Computed values

At the DD-RSH-CAM level, K on Mg's site in MgZnO2 [Pmc21] (an ordered alloy) (remark: a further charge may be stable; this method missed its lab check) shows a q_max (stable charge states) of 1 e and a lowest charge state that is stable of -1 e.